DFT results

| crystal | symmetry | system | theory | average volume per atom [Å³ per atom] |
|---|---|---|---|---|
| KGeP | P3m1 | - | r2SCAN | 25.2 |
| TiZrZn2 | P4/mmm | - | MS1 | 16.7 |
| AlGa2InP4 | P-42m | (001)-plane biaxial strain: -0.5% | MS2 | 21.7 |
| MoSi2Zr | P21/m | - | MS-PBEl | 15.9 |
| NbO6Pb2Zr | R3m | - | SOGGA | 13.7 |
| AuCsMgTe2 | Cmme | - | r²SCAN+rVV10 | 35.0 |
| Sc4La3BiO12 | P1 | +2% biaxial strain in the (001) plane | PBEsol | 13.5 |
| Ge3Ni2O8 | C2/m | - | PET-OMat-S (machine-learned potential) | 10.6 |
| Cd5SeTe4 | Imm2 | - | PBEsol | 32.9 |
| CrAu3 | Pm-3m | - | vdW-DF2 | 19.9 |
| AlAuGa2Ge2Sc3 | Amm2 | - | HSE06 | 18.0 |
| beta1-AlCu3 | - | uniaxially strained by +0.75% along [111] | HSE06 | 12.5 |
| B2BrCa4ClO6 | P3m1 | - | MACE-MPA-0+D3(BJ) (machine-learned potential) | 15.4 |
| NaLuO2 | P63/mmc | at 6 GPa | r2SCAN | 12.5 |
| Al7As3P3Sb | R3m | - | PET-MAD-S 1.6 (machine-learned potential) | 22.7 |
| Rb4Sb2Zn | R-3m | - | PBEsol | 46.1 |